Simulation summary

| Formula | Case | Functional | Remark | Electron-impact ionization rate coefficient (Maxwellian electrons, kT = 2 eV) [m³/s] | Electron-impact ionization rate coefficient (Maxwellian electrons, kT = 3 eV) [m³/s] | Electron-impact ionization rate coefficient (Maxwellian electrons, kT = 5 eV) [m³/s] | Electron-impact ionization rate coefficient (Maxwellian electrons, kT = 10 eV) [m³/s] |
|---|---|---|---|---|---|---|---|
| gaseous TiCl3(hmds) | name: (bis(trimethylsilyl)amido)trichlorotitanium | binary-encounter-Bethe (BEB) theory on G0W0 levels//ωB97X-D3(BJ) | not checked against measurements | 7.7e-16 | 7.4e-15 | 5.3e-14 | 2.9e-13 |